compound & system & theory & remark & E$_{coads}$ of both molecules before reaction, negative = bound [eV] & reaction energy from separated reactants to separated products [eV] & reaction energy from separated reactants to adsorbed products, before desorption [eV] & total desorption energy of the two gaseous products [eV] \\
\hline
α-cristobalite SiO2(101) with 4.9 single silanols per nm² & reaction O-Ni(iPr-amd)* + H2O + H2O → O-Ni(OH)* + HiPr-amd + H2O (co-reactant's ligand exchange; following O-H* + Ni(iPr-amd)2 → O-Ni(iPr-amd)* + HiPr-amd; the grafted Ni is bonded to one O and one OH of the surface; iPr-amd = N,N'-diisopropylacetamidinato), 1.63 nm² cell & r2SCAN+rVV10 & not checked against measurements; the reference surface isn't in its lowest form; the reference surface relaxed to a lower form & -1.81 & 0.65 & -1.44 & 2.09 \\